First-principles data

r2SCAN predicts that the Σ3 (111) symmetric tilt grain boundary about the [1-10] axis in CsCl-type RuAl, with Al substituting for Ru (solute coverage 3.24 atoms/nm²) has a nearest-neighbor Al-Ru distance (shortest) of 2.40 Å, a minimum Al–Al separation of 2.62 Å, a QTAIM (Bader) atomic charge of the Al solute of 1.65 e and a solute-induced expansion normal to the boundary (relative to the clean boundary) of 0.08 Å.